{"compound": "Zr3Nb3Pt2", "space_group": "R32", "method": "PBEsol", "remark": "doubtful", "energy relative to the composition-weighted average of Nb₃Pt and Zr₃Pt in their Pm3̄n forms [meV per atom]": -7.140}